crystal  case  method  total energy per atom referenced to zero strain [meV atom⁻¹]  average in-plane stress σ_2D (+ tensile, − compressive) [N/m]
ordered W0.5Mo0.5S2  nanosheet, biaxial in-plane strain ε = -1%  SevenNet-l3i5 (machine-learned potential)  3.133  -1.750